First-principles data

formula & system & theory & remark & result \\
\hline
bare a-HfO$_{2}$ & etch step *Hf + *OH + HF(g) → *Hf-F + H2O(g) (HF turning OH into H2O; once the site has reacted with 1 HF), 1.19 nm² slab cell & HSE06-D3(BJ)//r2SCAN+rVV10 & not checked against measurements; one patch of a glass that a learned potential made & adsorption energy before reaction (negative if bound) -0.47 eV; reaction energy (from the separated reactants to the separated products) -0.04 eV; reaction energy (from the separated reactants to the adsorbed products, before desorption) -0.54 eV; desorption energy of the gaseous product 0.51 eV \\
the reaction (Cp)* → CHCHCHCHCH* on Si-terminated hexagonal MoSi2(10-11) & - & RPBE//rev-vdW-DF2 & - & activation barrier from the adsorbed reactant 1.35 eV \\